According to r²SCAN+rVV10, C₂₀H₄₄Li₂N₄ (#2) has a distance to the next valence band of 0.10 eV.